According to MACE-MPA-0 (machine-learned potential), neutral V_Cl (site 2 of 2) in orthorhombic Ca1 Cl3 In1 [Cmcm] (30-atom cell, from the pure elements) (remark: doubtful: it includes the strain energy of another functional's geometry) has an E_form of 3.27 eV. At the PET-OMat-S (machine-learned potential) level, P_Cu in chalcopyrite CuAlTe₂ (1 in 8) shows a ΔE_sub of 2.22 eV. According to r²SCAN, neutral V_O (4-fold site) in orthorhombic Co1 Cu1 Mg1 O4 [Imma] (28-atom cell) has a mean outward relaxation of the nearest neighbours around the defect of 0.054 angstrom and a maximum atomic displacement in the host lattice of 0.169 angstrom. At the r²SCAN level, orthorhombic La2 Rh4 Si3 Ti1 [C222] shows an electronic density of states near the Fermi level (within about 0.4 eV) of 0.648 states/eV per atom. At the PBEsol level, orthorhombic Al1 Y4 Zn5 [Amm2] shows a ΔE_f of -0.38 eV/atom. According to rVV10, an atomically thin sheet of monoclinic ordered PtS₁.₅Se₀.₅ [P2/m] (2 layers) has a calculated minimum direct band gap of 0.910 eV. At the SevenNet-0 (machine-learned potential) level, tetragonal Ir8 Mg1 [I4/mmm] shows a Hill shear modulus of 71.98 GPa, an isotropic Young's modulus in the Voigt–Reuss–Hill (VRH) scheme of 194.4 GPa, an elastic stiffness constant C11 of 333.9 GPa, an elastic stiffness constant C12 of 123.1 GPa, an elastic stiffness constant C13 of 186.1 GPa and an elastic stiffness constant C33 of 293.7 GPa. At the PBEsol level, orthorhombic Ca1 Ge1 P1 Pd2 [Fmm2] shows an electronic density of states near the Fermi level (within about 0.4 eV) of 0.460 states/eV per atom. At the r2SCAN+SOC level, Y2ScC [C2/c] shows a volume of 23.6 Å^3/atom. According to r2SCAN+D3(BJ), an atomically thin sheet of monoclinic ordered In₀.₇₅Ga₀.₂₅Se [Cm] (1 layer) (remark: doubtful) has a harmonic mean of the directional hole effective masses of 5.425 m₀. According to r²SCAN, Bi substituting for Ge (4-fold site) in SnGe2Si3N8 [R3m] (1 in 4) (remark: doubtful: the moment doesn't fit the electron count, so bands are partly filled on this k-mesh) has a calculated largest energy gap near the Fermi level of 0.540 eV and a calculated energy separation between the highest filled and lowest empty states of 0.000 eV. According to HSE06, the (110) face of orthorhombic S2 Se1 Zn3 [Cmc2₁] (7.6 Å film) has a surface formation energy of 0.38 J/m2. According to PBEsol, the (110) face of tetragonal Ca2 Ga1 Sr1 [P4/mmm] (7.9 Å film) has an electronic density of states near the Fermi level (within about 0.2 eV) of 0.959 states/eV per atom. At the r²SCAN level, In8AsP2Sb5 [Cm] shows a volume of 31.9 Å^3/atom. At the HSE06 level, a film with its surfaces parallel to the (010) planes of B2 La1 Ru2 (about 9 Å thick, with Y for the outermost La) shows a calculated bandgap of 0.00 eV. At the optB86b-vdW+U+SOC level, cubic Gd1 Mg3 [Fm3̄m] (remark: not the ground state) shows an electronic density of states near the Fermi level (within about 0.2 eV) of 0.465 states/eV per atom, a maximum local spin moment of 6.950 μ_B and a magnitude of the largest atomic orbital magnetic moment of 0.006 μ_B. According to r2SCAN+SOC, the (100) face of tetragonal Hf1 Pt1 Sr1 [P4/nmm] (11.7 Å film) has an electronic density of states near the Fermi level (within about 0.2 eV) of 1.139 states/eV per atom. At the PBEsol level, the (101) surface of CaCu4Zn4 [I4/m] (3.8 Å film) shows a surface formation energy of 1.19 J/m2. At the PET-OMAD-S (machine-learned potential) level, hexagonal Al1 Mg2 Pd1 [P6₃/mmc] shows a ΔE_f of -0.50 eV/atom. According to LDA, the (001) face of orthorhombic Cd1 Te1 [Pnma] (11.5 Å film) has a valence band maximum below the vacuum level of 5.50 eV. In the lab, Cd1 Te1 (F-43m) shows an ionisation energy of 5.8 eV. According to MACE-MPA-0 (machine-learned potential), SrAs2S4 [P1] has a volume of 27.4 Å^3/atom. According to evGW0@r2SCAN, rhombohedral Al2 Br6 Sn1 [R3] (remark: doubtful: the step to a band edge, which was taken from another method's bands, may not hold here) has a calculated bandgap of 4.34 eV. According to HSE06, the (010) face of monoclinic C1 Ge1 Si1 [Cm] (8.3 Å film) (remark: doubtful: it includes the strain energy of another functional's geometry) has a surface formation energy of 1.37 J/m2. At the HISS level, Si_In in cubic In2 O1 Sc6 [Fm3̄m] (1 in 8) shows an electronic density of states near the Fermi level (within about 0.4 eV) of 0.799 states/eV per atom.